{"formula": "Zn₅Zr₆Mg", "sg": "Immm, No. 71", "xc": "DFT-r2SCAN", "interband ε2 at 3 eV": 16, "interband ε2 at 5 eV": 5.8}
{"formula": "Ga₄CoSm", "sg": "Cmcm, No. 63", "xc": "DFT-r2SCAN", "interband ε2 at 3 eV": 19, "interband ε2 at 5 eV": 9.2}
{"formula": "Zn₂Cu₈Ti", "sg": "C2/m, No. 12", "xc": "DFT-r2SCAN", "interband ε2 at 0.5 eV": 74, "interband ε2 at 0.75 eV": 52, "interband ε2 at 1 eV": 48, "interband ε2 at 1.25 eV": 45, "interband ε2 at 1.5 eV": 40, "interband ε2 at 2 eV": 32}
{"formula": "MoV₂", "sg": "I4/mmm, No. 139", "xc": "DFT-r2SCAN", "interband ε2 at 0.5 eV": 62, "interband ε2 at 0.75 eV": 58, "interband ε2 at 1 eV": 36, "interband ε2 at 1.25 eV": 29, "interband ε2 at 1.5 eV": 29, "interband ε2 at 2 eV": 28}